DFT results

[r2SCAN] B3 beryllium monosulfide, -2% uniaxial strain along [001]: effective mass of electrons = 0.37 m_e
[PET-MAD-S 1.6 (machine-learned potential)] ZnHgBr4, sheet (remark: without LO-TO splitting): highest-frequency Γ mode without LO–TO splitting = 178 1/cm